Calculated properties

We ran SevenNet-l3i5 (machine-learned potential) on tetragonal intermetallic BaSrLa$_8$Mg$_2$ in I4/mmm, no. 139 and found that its transverse speed of sound in a polycrystal is 1.072 km/s and its elastic Debye temperature is 107.9 K.
When monoclinic Y$_3$LuS$_4$Te$_2$ in C2, no. 5 is calculated with DFT-PBEsol (remark: doubtful: it relaxed to a cell whose proportions differ from the given one's by over 8%), the transverse speed of sound in a polycrystal is 2.255 km/s and the elastic Debye temperature is 244.7 K.
When orthorhombic zirconium niobium cobalt germanide Zr$_2$NbCo$_4$Ge$_4$ in Imm2, no. 44 is calculated with SevenNet-0 (machine-learned potential), the transverse speed of sound in a polycrystal is 2.327 km/s and the elastic Debye temperature is 317.3 K.
When monoclinic ZnHgSSe in Cc, no. 9 is calculated with DFT-PBEsol, the transverse speed of sound in a polycrystal is 1.834 km/s and the elastic Debye temperature is 213.6 K.
When K2Cd2STeSe in Cm is calculated with SevenNet-l3i5 (machine-learned potential), the transverse speed of sound in a polycrystal is 1.370 km/s and the elastic Debye temperature is 141.8 K.
When rhombohedral ScInGaAlO$_6$ in R3, no. 146 is calculated with SevenNet-0 (machine-learned potential), the transverse speed of sound in a polycrystal is 3.656 km/s and the elastic Debye temperature is 550.1 K.
When La4PdSeSO in P-1 is calculated with MACE-MPA-0 (machine-learned potential), the transverse speed of sound in a polycrystal is 2.043 km/s and the elastic Debye temperature is 234.2 K.
We ran PET-OMAD-S (machine-learned potential) on orthorhombic rubidium potassium gold bromide RbKAuBr$_4$ in Pmmm, no. 47 and found that its transverse speed of sound in a polycrystal is 1.261 km/s and its elastic Debye temperature is 127.9 K.
When monoclinic La$_2$Zn$_2$SiGe in C2/m, no. 12 is calculated with DFT-r2SCAN, the transverse speed of sound in a polycrystal is 3.126 km/s and the elastic Debye temperature is 362.0 K.
We ran PET-OMat-S (machine-learned potential) on monoclinic intermetallic ZrSc$_2$Ir$_6$Co$_3$ in C2/m, no. 12 and found that its transverse speed of sound in a polycrystal is 2.663 km/s and its elastic Debye temperature is 362.6 K.
We ran DFT-PBEsol on hexagonal intermetallic Co$_5$Al in P-62m, no. 189 and found that its transverse speed of sound in a polycrystal is 3.204 km/s and its elastic Debye temperature is 484.2 K.
When monoclinic cobalt nickel boride Co$_3$NiB$_4$ in Pm, no. 6 is calculated with DFT-r2SCAN, the transverse speed of sound in a polycrystal is 4.445 km/s and the elastic Debye temperature is 749.5 K.
We ran SevenNet-l3i5 (machine-learned potential) on orthorhombic intermetallic Zr$_4$Zn$_6$AlSn$_5$ in Fmmm, no. 69 and found that its transverse speed of sound in a polycrystal is 1.615 km/s and its elastic Debye temperature is 202.2 K.
We ran DFT-r2SCAN on orthorhombic intermetallic YNiAlGa in Cmc2$_1$, no. 36 and found that its transverse speed of sound in a polycrystal is 3.199 km/s and its elastic Debye temperature is 407.8 K.
When beta-rubidium silanide is calculated with DFT-PBEsol, the transverse speed of sound in a polycrystal is 1.820 km/s and the elastic Debye temperature is 233.2 K.
When Sc4GaN5 in Immm is calculated with DFT-PBEsol, the transverse speed of sound in a polycrystal is 5.411 km/s and the elastic Debye temperature is 804.8 K.
When Sr2YScAu4Zn4 in C2/m is calculated with SevenNet-l3i5 (machine-learned potential), the transverse speed of sound in a polycrystal is 1.369 km/s and the elastic Debye temperature is 161.8 K.
We ran EAM (force field) on orthorhombic intermetallic NiPt$_2$Ag$_5$ in Cmmm, no. 65 and found that its transverse speed of sound in a polycrystal is 1.824 km/s and its elastic Debye temperature is 245.7 K.
We ran MACE-MPA-0 (machine-learned potential) on tetragonal intermetallic Mg$_2$YSc$_3$Pd$_6$ in I4mm, no. 107 and found that its transverse speed of sound in a polycrystal is 2.137 km/s and its elastic Debye temperature is 271.9 K.
When monoclinic hafnium manganese oxide HfMnO$_4$ in P2/c, no. 13 is calculated with DFT-PBEsol (remark: not the ground state), the transverse speed of sound in a polycrystal is 3.491 km/s and the elastic Debye temperature is 538.0 K.
When tetragonal intermetallic Ta$_5$VNi$_2$ in P-4m2, no. 115 is calculated with PET-OMat-S (machine-learned potential), the transverse speed of sound in a polycrystal is 2.469 km/s and the elastic Debye temperature is 327.1 K.
We ran PET-OMat-S (machine-learned potential) on monoclinic intermetallic Pd$_2$Cu$_3$Ag$_2$ in Cm, no. 8 and found that its transverse speed of sound in a polycrystal is 1.849 km/s and its elastic Debye temperature is 254.5 K.
When orthorhombic intermetallic ZrTaCo$_2$Ni$_2$ in Imm2, no. 44 is calculated with EAM (force field), the transverse speed of sound in a polycrystal is 2.518 km/s and the elastic Debye temperature is 354.9 K.
When monoclinic Mg$_3$LuSc$_2$N$_3$O$_3$ in C2/m, no. 12 is calculated with DFT-r2SCAN, the transverse speed of sound in a polycrystal is 5.125 km/s and the elastic Debye temperature is 756.5 K.